Computed values

| Formula | Functional | Interface energy per unit area [J m⁻²] |
|---|---|---|
| GaAs(100) contacted by ScCu | r2SCAN | -0.72 |
| V2C on GaAs(001) | r2SCAN | 1.56 |
| GaAs(110) contacted by TiC | r2SCAN | 0.43 |
| GaP(110) contacted by Bi | r2SCAN | 0.81 |
| H-terminated diamond(111) contacted by YB12 | r2SCAN | 1.58 |
| 3C-SiC(110) contacted by YZn | r2SCAN | 1.59 |
| β-Ga2O3(100) contacted by Sr5Si3 | r2SCAN | -2.34 |
| Si(100) contacted by PtSi, with interfacial La | r2SCAN | 0.30 |
| ZnTe(001) contacted by Lu3Si5 | r2SCAN | 0.24 |
| InP(100) contacted by NbC | r2SCAN | 0.86 |
| Ni2In3 on AlGaN2(10-10) | r2SCAN | 1.95 |
| InAlAs2(001) contacted by Hf2Pd | r2SCAN | 0.34 |